DFT results

We ran PET-MAD-S 1.6 (machine-learned potential) on intermetallic PtAu4Mg4 (I4/mmm, No. 139) and found that its formation energy is -0.55 eV per atom.
We ran SevenNet-0 (machine-learned potential) on barium ruthenium oxide (BaRuO4) (I4_1/a, No. 88) (remark: not the ground state) and found that its formation energy is -1.68 eV per atom.